First-principles data

Ta3NbW2C3 in P3m1 was studied in DFT-PBEsol, where its C33 equals 528.2 GPa, its C44 equals 144.3 GPa, its Poisson's ratio (Voigt–Reuss–Hill average) equals 0.269, its polycrystalline longitudinal sound velocity equals 5.816 km/s, its polycrystalline shear wave velocity equals 3.270 km/s and its Debye characteristic temperature from elastic data equals 458.5 K.
Within DFT-PBEsol, Zr3RuZn2 in P4/mmm is found to have a C33 of 167.7 GPa, a C44 of 61.99 GPa, a Poisson's ratio (Voigt–Reuss–Hill average) of 0.335, a polycrystalline longitudinal sound velocity of 5.096 km/s, a polycrystalline shear wave velocity of 2.539 km/s and a Debye characteristic temperature from elastic data of 326.7 K.
Within DFT-HSE06, AuBaSi$_2$Ge in I4mm is found to have a C33 of 121.1 GPa, a C44 of 58.47 GPa, a Poisson's ratio (Voigt–Reuss–Hill average) of 0.214, a polycrystalline longitudinal sound velocity of 4.427 km/s, a polycrystalline shear wave velocity of 2.669 km/s and a Debye characteristic temperature from elastic data of 317.1 K.
Ga$_2$Cu$_2$Ir$_2$TiHf in P-4m2 was studied in DFT-PBEsol, where its C33 equals 204.1 GPa, its C44 equals 66.69 GPa, its Poisson's ratio (Voigt–Reuss–Hill average) equals 0.422, its polycrystalline longitudinal sound velocity equals 4.308 km/s, its polycrystalline shear wave velocity equals 1.586 km/s and its Debye characteristic temperature from elastic data equals 220.1 K.
Within HISS, CoNiCuAl2 in P3m1 is found to have a C33 of 281.7 GPa, a C44 of 39.90 GPa, a Poisson's ratio (Voigt–Reuss–Hill average) of 0.338, a polycrystalline longitudinal sound velocity of 6.026 km/s, a polycrystalline shear wave velocity of 2.983 km/s and a Debye characteristic temperature from elastic data of 426.1 K.
Cd2SnS2Te in P3m1 was studied in DFT-PBEsol, where its C33 equals 90.87 GPa, its C44 equals 27.90 GPa, its Poisson's ratio (Voigt–Reuss–Hill average) equals 0.333, its polycrystalline longitudinal sound velocity equals 3.911 km/s, its polycrystalline shear wave velocity equals 1.956 km/s and its Debye characteristic temperature from elastic data equals 228.9 K.
Au$_3$Sr$_2$Si in R-3m was studied in DFT-PBEsol, where its C33 equals 121.8 GPa, its C44 equals 28.70 GPa, its Poisson's ratio (Voigt–Reuss–Hill average) equals 0.326, its polycrystalline longitudinal sound velocity equals 3.434 km/s, its polycrystalline shear wave velocity equals 1.747 km/s and its Debye characteristic temperature from elastic data equals 210.2 K.
GaAg$_2$SrSi in I4mm was studied in DFT-PBEsol, where its C33 equals 119.7 GPa, its C44 equals 37.36 GPa, its ħω_p (directional average) equals 5.498 eV, its in-plane Drude plasma frequency equals 4.789 eV, its Drude ħω_p (c-axis component) equals 6.695 eV and its bulk resistivity × MFP, directional mean equals 13.67 10⁻¹⁶ Ω m².
Within vdW-DF2, Li$_2$CsSeCl in I4mm is found to have a C33 of 31.46 GPa, a C44 of 10.49 GPa, a Poisson's ratio (Voigt–Reuss–Hill average) of 0.256, a polycrystalline longitudinal sound velocity of 3.495 km/s, a polycrystalline shear wave velocity of 2.001 km/s and a Debye characteristic temperature from elastic data of 220.7 K.
Within DFT-HSE06, Nb2Mo3 in R-3m is found to have a C33 of 295.5 GPa, a C44 of 119.3 GPa, a Poisson's ratio (Voigt–Reuss–Hill average) of 0.327, a polycrystalline longitudinal sound velocity of 6.187 km/s, a polycrystalline shear wave velocity of 3.138 km/s and a Debye characteristic temperature from elastic data of 413.0 K. As measured, Nb0.4Mo0.6 (alloy, bcc, Im-3m) has a Debye temperature of 429 K (calorimetric).
RuAl5 in P-3m1 was studied in DFT-PBEsol, where its C33 equals 190.0 GPa, its C44 equals 42.84 GPa, its ħω_p (directional average) equals 8.255 eV, its in-plane Drude plasma frequency equals 8.405 eV, its Drude ħω_p (c-axis component) equals 7.945 eV and its bulk resistivity × MFP, directional mean equals 7.532 10⁻¹⁶ Ω m².
Within DFT-HSE06, AgPt$_3$Ru$_2$ in P4/mmm is found to have a C33 of 311.6 GPa, a C44 of 93.85 GPa, a Poisson's ratio (Voigt–Reuss–Hill average) of 0.303, a polycrystalline longitudinal sound velocity of 4.760 km/s, a polycrystalline shear wave velocity of 2.530 km/s and a Debye characteristic temperature from elastic data of 342.6 K.
MoTa$_3$N$_4$ in P-6m2 was studied in DFT-HSE06, where its C33 equals 869.7 GPa, its C44 equals 211.6 GPa, its Poisson's ratio (Voigt–Reuss–Hill average) equals 0.241, its polycrystalline longitudinal sound velocity equals 7.065 km/s, its polycrystalline shear wave velocity equals 4.128 km/s and its Debye characteristic temperature from elastic data equals 623.0 K.
Within DFT (LDA), ScInO$_3$ in P6$_3$/mmc is found to have a C33 of 273.7 GPa, a C44 of 67.30 GPa, a Poisson's ratio (Voigt–Reuss–Hill average) of 0.340, a polycrystalline longitudinal sound velocity of 6.898 km/s, a polycrystalline shear wave velocity of 3.398 km/s and a Debye characteristic temperature from elastic data of 491.8 K.
Within DFT-PBEsol, Sb4GaNAs4 in I-4 is found to have a C33 of 93.69 GPa, a C44 of 8.78 GPa, a Poisson's ratio (Voigt–Reuss–Hill average) of 0.378, a polycrystalline longitudinal sound velocity of 3.246 km/s, a polycrystalline shear wave velocity of 1.438 km/s and a Debye characteristic temperature from elastic data of 168.8 K.
Within DFT-PBEsol, GaInZnTe$_4$ in I-4 is found to have a C33 of 46.00 GPa, a C44 of 22.47 GPa, an ω$_{max}$(Γ) of the simulation cell of 207.9 cm^-1, a ZnIn$_2$Te$_4$–ZnGa$_2$Te$_4$ mixing energy (I-4 endmembers as reference) of 1.406 meV/atom, a Poisson's ratio (Voigt–Reuss–Hill average) of 0.260 and a polycrystalline longitudinal sound velocity of 3.148 km/s.
Within DFT-PBEsol, Cu$_4$NiCa in P-6m2 is found to have a C33 of 230.9 GPa, a C44 of 57.88 GPa, a ħω_p (directional average) of 4.903 eV, an in-plane Drude plasma frequency of 4.870 eV, a Drude ħω_p (c-axis component) of 4.967 eV and a bulk resistivity × MFP, directional mean of 13.26 10⁻¹⁶ Ω m².
Within DFT-PBEsol, Ga4NAs2Sb in I-42m is found to have a C33 of 116.0 GPa, a C44 of 61.85 GPa, a Poisson's ratio (Voigt–Reuss–Hill average) of 0.260, a polycrystalline longitudinal sound velocity of 4.956 km/s, a polycrystalline shear wave velocity of 2.822 km/s and a Debye characteristic temperature from elastic data of 342.6 K.
Within DFT-PBEsol, BaVBiO6 in P312 is found to have a C33 of 86.07 GPa, a C44 of 28.37 GPa, a Poisson's ratio (Voigt–Reuss–Hill average) of 0.361, a polycrystalline longitudinal sound velocity of 4.468 km/s, a polycrystalline shear wave velocity of 2.085 km/s and a Debye characteristic temperature from elastic data of 280.5 K.
Within DFT-PBEsol, Cu$_3$Ti$_3$SiGe$_2$ in P-62m is found to have a C33 of 240.1 GPa, a C44 of 119.5 GPa, a Poisson's ratio (Voigt–Reuss–Hill average) of 0.252, a polycrystalline longitudinal sound velocity of 6.396 km/s, a polycrystalline shear wave velocity of 3.683 km/s and a Debye characteristic temperature from elastic data of 507.2 K.
GaSc$_3$YN$_5$ in R3m was studied in DFT-PBEsol, where its C33 equals 405.2 GPa, its C44 equals 103.2 GPa, its Poisson's ratio (Voigt–Reuss–Hill average) equals 0.262, its polycrystalline longitudinal sound velocity equals 8.193 km/s, its polycrystalline shear wave velocity equals 4.652 km/s and its Debye characteristic temperature from elastic data equals 684.2 K.
Within HSE12, ZnCa$_2$NSb in P4/mmm is found to have a C33 of 142.1 GPa, a C44 of 64.97 GPa, a Poisson's ratio (Voigt–Reuss–Hill average) of 0.204, a polycrystalline longitudinal sound velocity of 5.493 km/s, a polycrystalline shear wave velocity of 3.350 km/s and a Debye characteristic temperature from elastic data of 405.4 K.
Within DFT-PBEsol, WTi3N4 in P3m1 is found to have a C33 of 365.9 GPa, a C44 of 16.07 GPa, a Poisson's ratio (Voigt–Reuss–Hill average) of 0.431, a polycrystalline longitudinal sound velocity of 6.367 km/s, a polycrystalline shear wave velocity of 2.219 km/s and a Debye characteristic temperature from elastic data of 330.0 K.
Within DFT-PBEsol, HgMg$_3$O$_4$ in P4/nmm is found to have a C33 of 176.7 GPa, a C44 of 62.24 GPa, a Poisson's ratio (Voigt–Reuss–Hill average) of 0.315, a polycrystalline longitudinal sound velocity of 5.934 km/s, a polycrystalline shear wave velocity of 3.083 km/s and a Debye characteristic temperature from elastic data of 461.2 K.